Calculated properties

one-shot HSE06 on r2SCAN+rVV10 orbitals and geometries run on vacuum-separated HfO2 (011) slab containing 8 cation planes and constructed from the non-centrosymmetric orthorhombic structure (space group Pca2_1), polar axis along c, 1 O replaced by NH on each surface per 37 Å² cell (remark: not checked against measurements; the bare film is only metastable; it may have no barrier to the lower form; sensitive to the arrangement of H; only metastable) finished: change in ionisation energy from the bare film (from the bulk band edge, mean of both faces) = -0.16 eV
r2SCAN+rVV10 run on freestanding ZrO2 membrane with (110) faces and 6 cation layers, derived from the tetragonal P42/nmc polymorph, H2O adsorbed on both surfaces at 4 per 26 Å² each, indexed to lattice parameters 3.6, 3.6 and 5.2 Å (remark: not checked against measurements; the bare film is only metastable; some molecules are loosely bound and turn easily; sensitive to the arrangement of H) finished: change in ionisation energy from the bare film (from the bulk band edge, mean of both faces) = -1.38 eV